compound  symmetry  experimental value  functional  result
orthorhombic S$_4$SnSr$_2$  Ama2  S4SnSr2 (orthorhombic): density = 3.76 g/cm³ (X-ray density)  HSEsol  calculated direct band gap 3.62 eV; calculated band gap with SOC 3.58 eV; mass per unit volume 3.81 g/cc; decomposition energy ΔE$_d$ (compound minus competing phases) 8 meV per atom
Ti4Nb5O9  Pmmm  -  r2SCAN  E$_f$ -2.45 eV atom⁻¹